r2SCAN+D4 predicts that Hg2AsBr in Pmma has a theoretical density of 7.50 g/cm3 and an E_compound − E_competing phases of 18 meV atom⁻¹.
DFT (r2SCAN) gives Cu7Sb in P-6m2 a theoretical density of 9.15 g/cm3, an E_compound − E_competing phases of 80 meV atom⁻¹, a cohesive energy of the solid of 3.65 eV atom⁻¹ and a density of states at the Fermi energy of 0.31 per eV per atom.
r2SCAN+U predicts that F6NiZn in P312 has a theoretical density of 4.63 g/cm3 and an E_compound − E_competing phases of 13 meV atom⁻¹.
DFT (r2SCAN) gives As2CsRh2 in I4/mmm a theoretical density of 6.76 g/cm3, an E_compound − E_competing phases of -142 meV atom⁻¹, a cohesive energy of the solid of 4.19 eV atom⁻¹ and a density of states at the Fermi energy of 0.29 per eV per atom.
r2SCAN+rVV10 predicts that GaH5Sr in R-3c has a theoretical density of 3.59 g/cm3, an E_compound − E_competing phases of 43 meV atom⁻¹ and a cohesive energy of the solid of 2.68 eV atom⁻¹.
rev-vdW-DF2 gives BrFRb3 in P3m1 a theoretical density of 2.98 g/cm3, an E_compound − E_competing phases of 79 meV atom⁻¹ and a density of states at the Fermi energy of 0.19 per eV per atom.
DFT (r2SCAN) gives Cl2OSe in Pmn21 a theoretical density of 2.59 g/cm3 and a cohesive energy of the solid of 2.53 eV atom⁻¹.
r2SCAN+rVV10 predicts that CsHO in Cmc21 has a theoretical density of 4.66 g/cm3, an E_compound − E_competing phases of -172 meV atom⁻¹ and a cohesive energy of the solid of 3.45 eV atom⁻¹.